Computed values

tetragonal (P42/nmc) HfO2 co-doped with 9.38 at.% Sc and 9.38 at.% V (cation basis), σ = 0, single SQS configuration, Hf26Sc3V3O64 by LDA (remark: not checked against measurements; the tetragonal cell is distorted, and is tetragonal only on average) -> min(a_pc, b_pc, c_pc) 4.972 Å, intermediate axis length of the pseudocubic unit cell 5.019 Å, long-axis lattice parameter of the pseudocubic cell 5.118 Å
Zn/W co-substituted Pca2₁ ZrO2 (Zn on 6.25% of cation sites, W on 6.25% of cation sites), fully relaxed at zero stress, one Zr28Zn2W2O64 special quasirandom structure, uniform switching path that exchanges the polar and spacer layers by LDA (remark: not checked against measurements) -> E_reversed − E_initial (dopants fixed in place) 7.9 meV per formula unit, P_s along c (ΔP/2) 55.6 μC cm⁻²
Co (No. 225), [010] step on the (100) surface, no reconstruction, monolayer-high, from the (301) vicinal surface with 5.2 Å wide terraces by PBEsol (remark: such dipoles came out smaller than the few measured ones) -> step dipole moment per repeat unit (positive when it reduces the work function) 0.172 D
bare (0001) surface of θ-TaN ending in an Ta layer, ordered monolayer of the thiol C10H5F17S (R-SH → RS* + ½ H2, R = 1H,1H,2H,2H-perfluorodecyl), 3.84 molecules/nm², 2 per cell by BEEF-vdW on rev-vdW-DF2 geometries (remark: this kind of calculation missed its lab check; such changes were mostly too negative) -> work function change upon coating -0.04 eV
indium zinc oxide (amorphous, 2 In per 1 Zn), O atom (bonded to 2 In and 2 Zn; 3.24 Å from the defect) at an O vacancy (charge 0; the missing O was bonded to 3 In; nearest metals In at 1.9 Å, In at 2.0 Å, In at 2.5 Å, Zn at 3.0 Å and Zn at 3.1 Å) by LAK on r2SCAN geometries (remark: such values missed their lab check; a learned potential made the glass) -> ¹⁷O quadrupole coupling C_Q (eQV_zz/h) -2.50 MHz
third transition state in the aqueous cleavage of the Si-O bond of Si-OH at a corner of the cage Si4O6, whose other corners bear H (a cluster model of SiO2) by acid hydrolysis with H3O⁺, 3 further explicit waters, etchant at 1 mol/L, associative path; at this point: H transfer by ωB97M-V/SMD//B3LYP-D4 -> Wiberg index of the scissile Si–O bond to the leaving group 0.54, IAO atomic charge at the Si centre 1.89 e, IAO-derived partial atomic charge on the O being displaced -0.69 e
gas-phase ion-pair formation e⁻ + PhCF3 → Ph⁺ + CF3⁻ + e⁻, parent molecule: trifluoromethylbenzene by CCSD(T)//ωB97X-D3(BJ) (remark: not checked against measurements) -> thermodynamic energy threshold E_thr at 0 K 11.23 eV
amorphous SiO2 after drying, with 1.4 free OH/nm² and exposed, strained Si centers, N atom (bonded to 2 C and Si, and to Si of the surface) of intact adsorbed SiH(NMe2)3, surface coverage 0.69 nm⁻² by HSE06 ΔSCF on r2SCAN+rVV10 geometries (remark: its lab check passed, but had no case like this; one small patch, and a learned potential made the glass; the surface is metastable, as it has a lower form; at best metastable, as a reacted form is lower) -> N 1s binding energy (referenced to the vacuum level of the adsorbate-free surface, calibrated to one measured line) 406.30 eV
MgO (Fm-3m), Mn on Mg's site, net spin 4 μB at charge +1 and 5 μB at charge 0 by r2SCAN + one-dimensional multiphonon theory with HSE06 coupling (remark: from an extrapolated curve; other routes probably dominate; such values missed their lab check badly, and real capture can be far faster) -> direct multiphonon electron capture cross-section at 300 K, charge state +1 1.6e-21 cm², direct multiphonon hole capture cross-section at 300 K, charge state 0 1.5e-20 cm²
O vacancy–F complex near the amorphous Al2O3/bixbyite In2O3(001) interface, a-Al2O3 side of interface 2, d = 0.0 Å by r2SCAN (remark: one site in one model; a nearby site is lower; a lower state of another sort isn't counted; not checked against measurements) -> E_bind of F (isolated-atom reference, positive = stable against loss of the atom), same charge +1 with and without the atom 6.72 eV
CSi (No. 186), Cu_Si at an a-type edge threading dislocation, polytype 4H, 1/3⟨11-20⟩(1-100) slip system, ξ = [0001], minimum-energy core among those found, linear defect density of 1 per 10.1 Å by HSE06 on r2SCAN geometries (remark: the same calculation in r2SCAN missed its lab check in Si; may not be converged with the cell's size; a better reconstructed core would probably bind less) -> dislocation binding energy for a Fermi level 0.97 eV above the valence band maximum, positive if attractive 2.97 eV, dislocation binding energy for a Fermi level 1.89 eV above the valence band maximum, positive if attractive 3.02 eV
beta-Si3N4 (P63/m), B on Si's site next to Ge on Si's site, charge 0, spin 1/2, about Cs symmetry, nucleus: B with 4 N at 1.58 to 1.69 Å, part of the defect, 1.69 Å from the atom with the most spin by HSE06 (remark: in a test radical the isotropic part was over 25% off the all-electron value) -> ¹¹B Fermi contact term A_iso -14.8 MHz, axial part b of the boron-11 hyperfine tensor (where A∥ = a + 2b) 1.80 MHz
intermediate of the gas-phase ligand exchange Ir(cod)Cp + AlH3 → IrH(cod) + AlH2Cp, singlet, with both the old and the new bonds; cod: 1,5-cyclooctadiene by PW6B95-D3(BJ)//ωB97X-D3(BJ) (remark: not checked against measurements) -> ΔH(298 K) relative to separated reactants -63.5 kJ/mol
amorphous indium gallium zinc oxide with an atomic ratio of In:Ga:Zn = 3:2:1, O atom (bonded to 4 In at 2.09 to 2.36 Å), non-defective cell, melt-quench realization 5 by r2SCAN with semicore states (remark: such values missed their lab check; a learned potential made the glass) -> ¹⁷O quadrupole coupling C_Q (eQV_zz/h) 1.31 MHz
indium gallium oxide (amorphous, 1 In per 5 Ga), O atom (of a hydroxyl; neighbours Ga at 1.87 Å (which has 4 O), Ga at 1.99 Å (5 O); H at 0.969 Å; 0.97 Å from the defect) at interstitial H (charge +1; as a hydroxyl; nearest metals Ga at 2.4 Å, Ga at 2.5 Å, Ga at 2.6 Å, Ga at 3.0 Å and Ga at 3.4 Å) by r2SCAN with a full core hole (remark: such values missed their lab check; a learned potential made the glass) -> O K-edge NEXAFS onset shift referenced to the same atom without the defect 1.44 eV, O K-edge NEXAFS centroid shift referenced to the same atom without the defect 0.65 eV
bare GaN(10-10), surface Ga atom (bonded to 3 N, and to C of the adsorbate; 0.1 Å above the adsorbate-free surface's top heavy atom) beside intact adsorbed AlEt3, coverage 1.01 per nm² by HSE06 ΔSCF on r2SCAN+rVV10 geometries (remark: its lab check passed, but had no case like this; at best metastable, as a reacted form is lower) -> Ga 2p3/2 relative binding energy (substrate line set to zero) 0.19 eV
N-Si2Ga dangling bond near the polar GaN/Si3N4 interfaces, 1.5 Å into the amorphous Si3N4 from interface 1, the Ga face, (0001), of GaN against Si3N4, total charge +1, reaction: N-H + H on an anion → bare N + H2 by r2SCAN (remark: one path at one site in one model; the reactants have a lower arrangement; only H's modes are counted; not checked against measurements) -> ZPE correction to E_a,fwd with ordinary hydrogen (protium) -0.316 eV, ΔE_ZPE‡ (forward, D) -0.223 eV, zero-point energy correction to the reverse barrier for hydrogen -0.111 eV, zero-point correction to the reverse barrier with deuterium -0.078 eV, ZPE(final state) − ZPE(initial state), H isotope -0.205 eV, ΔE_ZPE (reaction, D) -0.145 eV
aqueous oxidation of the Si-H bond of Si-H on the dimer of a nine-atom cage cut from Si(100) and capped with H (a cluster model of silicon) by peracetic acid, 3 extra explicit waters, c(etchant) = 1 mol/L, oxidation in one step by PBE0-D3(BJ)/SMD//B3LYP-D4 (remark: this method missed its lab check; another saddle is lower in this method) -> log10(k_Eyring/s⁻¹) per bond at 25 °C with 1 mol/L etchant -7.6
amorphous-phase In2O3, O atom (of a hydroxyl; neighbours In at 2.23 Å (which has 6 O), In at 2.38 Å (5 O), In at 2.59 Å (5 O); H at 0.986 Å; 0.99 Å from the defect) at interstitial H (charge -1; as a hydroxyl; nearest metals In at 2.5 Å, In at 2.6 Å, In at 2.8 Å, In at 2.9 Å and In at 3.0 Å) by LAK on r2SCAN geometries (remark: such values missed their lab check; a learned potential made the glass; it may ionize in a larger cell; metals trap two of the electrons, and in HSE06 such forms are almost never as stable as charge +1; includes a lasting rearrangement of the glass) -> ¹⁷O quadrupole coupling C_Q (eQV_zz/h) -5.52 MHz, asymmetry η_Q of the quadrupole coupling tensor 0.37
one N atom on isolated single-sheet h-BN with a divacancy defect, in the landing configuration by r2SCAN+rVV10 (remark: bonds of the sheet break open) -> out-of-plane distance from the sheet's midplane 0.25 Å, Bader effective charge of N -1.59 e, site-projected magnetic moment of N inside its PAW sphere 0.61 Bohr magnetons, d_min(guest N–sheet B) 1.40 Å, maximum displacement magnitude u_max among sheet atoms 0.49 Å, M_tot (spin) 1 Bohr magnetons
GaP (F-43m) with Be on 3.12% of the Ga sites (7.7×10²⁰ cm⁻³), periodic array of neutral dopants, at the undoped r2SCAN lattice, no spin-orbit coupling by LAK on r2SCAN geometries (remark: not checked against measurements) -> energy of the L-point electron valley measured from the conduction-band edge, without doping 0.230 eV, change in L-valley energy upon doping, measured from the conduction band edge -0.005 eV, energy of the Γ valley above the CBM (undoped) 0.665 eV, conduction valley shift (E_Γ − E_c)_doped − (E_Γ − E_c)_undoped -0.002 eV
SiCl2SiCl3 adsorbed on Si-terminated HfSi(210) (axes b < c < a) by rev-vdW-DF2 (remark: some starts fell apart, so it may be short-lived) -> net Bader charge of the adsorbate -0.91 e, ΔΦ upon adsorption (1 adsorbate per 1.07 nm²) 0.30 eV, highest harmonic wavenumber of the adsorbate 551 cm⁻¹
the reaction Ni(tmeda)Cl2* → Ni(tmeda)Cl* + Cl* on Ni/Si-terminated NiSi(010) (axes b < a < c), tmeda: tetramethylethylenediamine by RPBE//rev-vdW-DF2 (remark: this method puts whole depositions too far uphill; may be bound too weakly, as this method favours another spin; may include a sideways shift of the top layer, which this method favours) -> ΔE_rxn (species adsorbed separately) -0.67 eV
Aurivillius-phase SrBi2Ta2O9 (Cmc21), Mn on Sr's site by HSE06 (remark: this method missed its lab check) -> minimum stable charge state 0.00 e